Calculated properties

AlBGa2N4 [No. 156] was studied in r2SCAN+rVV10, where its harmonic mean of the directional hole effective masses equals 0.815 m₀.

Within PBE+D3(BJ), MoSSe [No. 187] is found to have an a of 3.210 Å, a c of 12.40 Å, a ρ of 6.212 g/cm³ and a mean NN distance of 2.464 Å.

Within GFN1-xTB (tight binding), AlGa5N6 [No. 8] ((001) biaxial strain, ε = -3.6%) is found to have an average volume per atom of 12 Å3/atom.

Within LDA, La3Pb [No. 221] (remark: doubtful) is found to have an average vF of 3.113 10⁵ m/s.

yttrium sesquiselenide [No. 166] was studied in LDA, where its lowest ω_opt(Γ) (< 0 if imaginary) equals 58.30 cm^-1.

Within r2SCAN, HfO9Sn3Ti2 [No. 99] is found to have a CBM effective mass of 1.17 m₀.

Al2In2N5Y [No. 8] (+1% uniaxial deformation along [010]) was studied in RPBE, where its CBM effective mass equals 0.23 m₀.

PtYZn [No. 107] was studied in PBEsol, where its a equals 3.508 Å, its c equals 9.052 Å, its ρ equals 10.42 g/cm³, its mean NN distance equals 2.794 Å, its shortest Y nearest-neighbour distance equals 2.820 Å and its maximum first-shell bond length around yttrium equals 3.010 Å.